DFT results

Within MS1, hexagonal PdNaSb (P63/mmc) (remark: doubtful) is found to have a density of electronic states g(E) within roughly 0.2 eV on either side of the Fermi level of 0.490 states/eV per atom.

orthorhombic CoLaSi2 (Cmcm) was studied in r2SCAN, where its V/N equals 18 Å3/atom.

cubic Au7Si (Fm-3m) was studied in LDA, where its density of electronic states g(E) within roughly 0.2 eV on either side of the Fermi level equals 0.282 states/eV per atom.

tetragonal CrGeAl2 (I4/mmm) was studied in PBEsol, where its magnetic moment equals 0.0 μ_B/atom.

MgCd2HgSTe3 (Pm) (on the lattice of MgZn2HgSTe3) was studied in r2SCAN, where its mean NN distance equals 2.589 Å and its average Cd-site bond length (first coordination sphere) equals 2.669 Å.

Within PBEsol, CdHg2ZnS4 (P1) is found to have a reciprocal of the direction-averaged inverse hole effective mass of 0.123 mₑ and a relative energy vs. I-42m ordering of 7.082 meV atom⁻¹.

orthorhombic Ni2TaB4 (Immm) (at 1.5 GPa) was studied in r2SCAN+rVV10, where its V/N equals 8 Å3/atom.

triclinic ordered Na2Li2Hf0.5Ti0.5O4 (P-1) was studied in HLE16 (remark: doubtful), where its electron band mass equals 3.59 mₑ.

trigonal Mg5SrP4 (P-3m1) was studied in HSE06, where its calculated bandgap equals 1.9 eV.

tetragonal IrSi4O10 (P4/ncc) was studied in r2SCAN+D3(BJ), where its ΔHf equals -2.4 eV/atom.

Within PBEsol, cubic ZnMnIn2F6 (Fm-3m) (-2% uniaxial strain along [110]) is found to have a V/N of 14 Å3/atom.

Cu2Bi2ZrO4Se2 (I4/mmm) was studied in rev-vdW-DF2, where its reciprocal of the direction-averaged inverse hole effective mass equals 0.670 mₑ.